DFT results

Q: What does GGA-PBEsol give for the (101) surface of Mg2Sc2Co (I4/mmm) (12.3 Å film)?
A: The total magnetic moment per atom is 0.02 Bohr magnetons per atom.

Q: What does GGA-PBEsol give for MoPt₃ (I4/mmm)?
A: The volume per atom is 14.9 Å^3/atom.

Task: estimate the GGA-PBEsol result for a (101̄1) slab of TaTi₂ (≈9 Å thick, Ti → Hf substitution at the outermost Ti sites).
Answer: density of states N(E) averaged over approximately EF ± 0.2 eV 1.499 states/eV per atom

Q: What does r2SCAN+rVV10 give for Mn-site Cr in H₅MnRb₃ (I4/mcm) (1 of 4 replaced) (remark: not the ground state)?
A: The total magnetization of the cell is 19 μ_B and the maximum local spin moment is 3.672 μ_B.